DFT results

AM05 run on FeBi2HfO6(010) surface in P21/c, 6.0 Å slab finished: maximum site-projected spin moment = 3.776 Bohr magnetons
HSE06+D3 run on BiRhBr6 in C2 finished: mean layer spacing = 6.368 angstrom
r2SCAN meta-GGA run on BaPtZn3 in Cmc21, (110) surface, 8.1 Å film finished: E_vac − E_F = 2.37 eV
WC run on Y2PdAuAl4 in Amm2 finished: N(E) within ~0.2 eV of E_F = 0.266 states/eV per atom
HSE06 hybrid DFT run on Cs2MoF5 in P4/mmm, neutral fluorine vacancy (6-fold site), 32-atom host supercell (remark: doubtful) finished: calculated max. energy gap near E_F = 2.043 eV
SevenNet-0 (machine-learned potential) run on MgCdCuZn3O6 in P3 finished: incompressibility = 123 GPa
HSE06 hybrid DFT run on MgLaSn in I4/mmm, neutral tin vacancy, pure-element reservoirs, 30-atom supercell (remark: doubtful: it includes the strain energy of another functional's geometry) finished: defect formation energy = 2.73 eV
r2SCAN+D3(BJ) run on Sn2Se3 in P-3m1 finished: atomic volume = 26.1 Å^3/atom
DFT (PBEsol) run on LaNi4Ga6 in P-6m2 finished: heat of formation = -0.51 eV/atom
DFT (PBEsol) run on CuSn2Sb3 in Cc, bismuth substituting for tin (site 2 of 2), on 1 of 12 sublattice sites finished: N(E) within ~0.4 eV of E_F = 0.226 states/eV per atom
r2SCAN meta-GGA run on SiO2 in P1, bromine substituting for oxygen (site 3 of 8), on 1 of 32 sublattice sites finished: total magnetic moment per cell = 1 Bohr magnetons, maximum site-projected spin moment = 0.295 Bohr magnetons
HSE06 hybrid DFT run on CdRhF6 in R-3, neutral oxygen in an interstitial position, 32-atom host supercell finished: calculated gap between the highest occupied and lowest unoccupied levels = 2.204 eV, total magnetic moment per cell = 4 Bohr magnetons, maximum site-projected spin moment = 0.688 Bohr magnetons
r2SCAN meta-GGA run on Pt2In3 in P-3m1, scandium substituting for platinum, on 1 of 12 sublattice sites finished: N(E) within ~0.4 eV of E_F = 0.281 states/eV per atom
mBEEF run on Al2BP2As in I-4m2, (100) surface, 9.1 Å film finished: calculated E_g = 0.24 eV
HSEsol+SOC run on Y2LuScO6 in P-6m2, (11-20) surface, 7.2 Å film finished: calculated E_g = 4.18 eV
optB88-vdW run on Pt2SeS2Te in P1 finished: N(E) within ~0.4 eV of E_F = 0.257 states/eV per atom